Calculated properties

| crystal | space group | case | method | remark | result |
|---|---|---|---|---|---|
| L12 YPd3 | Pm-3m | r2SCAN structure | PBEsol + Boltzmann transport with a constant mean free path | not checked against measurements | transverse ordinary magnetoresistance Δρ/ρ$_{0}$ (three-axis mean, B × mean free path = 100 T·nm) 0.81 %; transverse ordinary magnetoresistance Δρ/ρ$_{0}$ (three-axis mean, B × mean free path = 1000 T·nm) 23 %; longitudinal orbital MR ratio [ρ(B) − ρ(0)]/ρ(0) at Bℓ = 100 T nm, three-axis mean 0.31 %; longitudinal orbital MR ratio [ρ(B) − ρ(0)]/ρ(0) at Bℓ = 1000 T nm, three-axis mean 11 % |
| HfO$_{2}$:La,Mo (6.25 and 3.12 cat%, respectively) in the monoclinic P21/c phase | - | stress-free, one quasi-random Hf29La2MoO64 cell | DFT (LDA) | - | mean static dielectric constant at fixed strain 19.0; lowest principal clamped static permittivity ε^S 15.2; middle eigenvalue of the static dielectric tensor at fixed strain 19.8; highest principal static relative permittivity at constant strain 22.0 |
| a-InGaZnO (In:Ga:Zn = 1:3:6) | - | Ga atom (bonded to 4 O; 2.92 Å from the defect) at an O vacancy (charge 0; the missing O was bonded to 1 Ga and 2 Zn; nearest metals Ga at 1.5 Å, Zn at 1.6 Å, Zn at 2.6 Å, Ga at 2.9 Å and Zn at 3.7 Å) | HSE06 on r2SCAN geometries | such values missed their lab check; a learned potential made the glass; includes a lasting rearrangement of the glass | gallium-71 quadrupolar coupling C_Q 15.1 MHz |
| gaseous [Y(NHMe)3]2 | - | - | PBE0-D3(BJ) | - | shortest Y–N bond distance between the central atom and a ligand 2.153 Å; upper end of the range of central Y to ligand N distances 2.367 Å; partial charge on the central Y from IAO population analysis 1.28 e; net Bader charge on the Y center 2.11 e; distance between the two central atoms 3.562 Å |
| indium gallium oxide (amorphous, 1 In per 1 Ga) | - | O atom (bonded to 1 In and 2 Ga; 3.59 Å from the defect) at an O vacancy (charge +2; the missing O was bonded to 1 In and 2 Ga; nearest metals Ga at 1.8 Å, In at 2.3 Å, Ga at 2.7 Å, Ga at 2.8 Å and In at 3.2 Å) | DFT-r2SCAN | such values missed their lab check; a learned potential made the glass; includes a lasting rearrangement of the glass | ¹⁷O C_Q 4.58 MHz; quadrupolar asymmetry parameter η$_{Q}$ 0.41 |
| Ta replacing Al at the (101)[010] STGB in θ-CuAl$_{2}$ | - | substituting for Al 3.5 Å from the boundary plane, one solute atom per 0.92 nm² | DFT-r2SCAN | not checked against measurements; a lower structure of the clean boundary exists | E$_{seg}$ vs. substitutional solute in bulk CuAl$_{2}$ (E$_{seg}$ < 0: segregation favored) 0.23 eV |
| tetragonal palladium zinc selenide Pd$_{5}$ZnSe | #123 | r2SCAN structure | r2SCAN + spin-orbit coupling | - | ρ₀λ product along a (constant mean free path approximation) 35.5 ×10⁻¹⁶ Ω m²; ρ₀λ product along c (constant mean free path approximation) 21.5 ×10⁻¹⁶ Ω m²; resistivity scaling figure of merit ρλ (constant-λ approximation, from orientation-averaged σ) 29.2 ×10⁻¹⁶ Ω m² |
| clean Si-Co-Si trilayer-terminated CoSi$_{2}$(111) | - | C atom (bonded to 3 F and C) of intact adsorbed CF3COOH, coverage 0.91 per nm² | RPBE ΔSCF on r2SCAN+rVV10 geometries | its lab check passed, but had no case like this; at best metastable, as a reacted form is lower | C 1s binding energy (referenced to the Fermi level, calibrated to one measured line) 291.67 eV |
| cubic molybdenum | #229 | solute Mn on the (110) surface, unreconstructed, with the step along [1-11], on the vicinal (5 4 -1) surface with terraces 11.5 Å wide, one Mn per 8.1 Å of step, with Mn attached to the step as an adatom | r2SCAN+rVV10 on rescaled PBEsol geometries | relaxed with another moment than this method's | local magnetic moment on Mn 4.0 μ_B |
| Ru | P63/mmc | Nb on Ru's site at the coherent twin boundary on (10-11) | RPBE on r2SCAN geometries | not checked against measurements; the reference site may not be converged | ΔE$_{seg}$ (smaller-volume site in the fault plane, negative = segregation favored) 0.195 eV; segregation energy at the lowest-energy site near the fault (negative = bound) -0.361 eV |
| otherwise H-covered 4H-SiC(11-20) | - | reaction C2H4(g) → C2H4* (addition to dangling bonds; one C atom bonds to the bare site) at a bare Si atom, a neighbouring C bears H, 1.07 nm² cell | r2SCAN+rVV10 | - | ZPE(product) − ZPE(separated reactants) 0.03 eV |
| SiCl2F adsorbed on Si-terminated NbSi2(10-12) | - | - | rev-vdW-DF2 | - | minimum adsorbate–surface Si–Nb distance 2.60 Å; minimum adsorbate–surface Cl–Nb distance 2.85 Å; adsorbate F–Si bond length 1.62 Å; maximum Si–Cl bond distance in the adsorbate 2.23 Å |